First-principles data

r²SCAN gives LaMnAl$_{11}$ (C2/m) a Fermi-level DOS projected onto La 5d orbitals (per eV per La atom) of 0.62, a Fermi-level DOS projected onto La 4f orbitals (per eV per La atom) of 0.14, a Fermi-level DOS projected onto Mn 3d orbitals (per eV per Mn atom) of 0.83 and a Fermi-level DOS projected onto Al 3p orbitals (per eV per Al atom) of 0.22.

r²SCAN gives Sc$_{10}$Ge$_3$Te$_3$ (P-62m) an average Sc Bader charge of 1.25 e, an average Ge Bader charge of -2.28 e and an average Te Bader charge of -1.88 e.

r²SCAN gives HfZr$_3$Ga$_2$ (Fmm2) an elastic stiffness constant C$_{44}$ of 44.6 GPa, an elastic stiffness constant C$_{55}$ of 88.7 GPa and an elastic stiffness constant C$_{66}$ of 86.3 GPa.

r²SCAN predicts that LaRu$_2$B$_6$ (Immm) has a main component V$_{zz}$ of the EFG tensor at La of 7.35 ×10²¹ V/m², an asymmetry parameter η of the La EFG tensor of 0.85, an unsigned quadrupole coupling constant (QCC) of La of 36.6 MHz, a highest La NQR frequency of 7.24 MHz, a main component V$_{zz}$ of the EFG tensor at Ru of -3.88 ×10²¹ V/m² and an asymmetry parameter η of the Ru EFG tensor of 0.89.